Computed values

- Fe$_2$In$_3$GaO$_9$ [Cmcm, #63]: r2SCAN+U+rVV10 mean atomic volume 11.6 Å³ per atom